When GaAl7P8 (Pm) (-1% uniaxial strain along [010]) is calculated with LAK, the calculated smallest direct gap is 2.633 eV.
When CdZnSSe (P3m1) is calculated with DFT (r2SCAN), the lattice constant a is 4.059 Å, the lattice constant c is 13.47 Å, the density is 4.990 g/cm³ and the mean distance to the nearest neighbour is 2.454 Å.
When Sc₁₀CrBi₅ (I422) is calculated with DFT (PBE), the formation energy is -0.43 eV per atom.
When 1T-TiSSe is calculated with rev-vdW-DF2, the density of states within about 0.2 eV of the Fermi level is 0.233 states/eV per atom, the mean Fermi velocity is 3.504 10⁵ m/s, the shear modulus (Hill average) is 27.06 GPa, the Young's modulus (Hill average) is 65.73 GPa, the elastic constant C11 is 121.1 GPa and the elastic constant C12 is 26.25 GPa.
When rutile TiO2 (P42/mnm) is calculated with GFN1-xTB (tight binding), the electron effective mass is 1.16 electron masses. Experimentally, TiO2 (anatase, I41/amd) has an electron mass of 1 m_e (single crystal).
When TaNbC₂ (P-6m2) is calculated with DFT (PBE), the formation energy is -0.48 eV per atom.
When cubic cesium manganese fluoride is calculated with DFT (PBE) (remark: not the ground state), the magnetic moment is 1.00 μB per atom.
When PbGe3O8 (Cmmm) is calculated with DFT (PBE), the volume is 10.9 Å³ per atom.
We ran DFT (PBEsol) on ScInN₂ (C2/m) and found that its shortest distance from In to its first shell of neighbours is 2.279 Å and its longest distance from In to its first shell of neighbours is 2.330 Å.
We ran RPBE on an atomically thin sheet of Pb₃ICl₅ and found that its electron effective mass is 0.48 electron masses.
When Hf9WFe3P (P63/mmc) is calculated with DFT (PBE), the largest spin moment on one atom is 1.360 μB.
We ran DFT (PBEsol) on BaMn₂Bi₂ (I4/mmm) (lattice parameters set to BaMn₂Sb₂ values) and found that its magnetic moment is 0.00 μB per atom.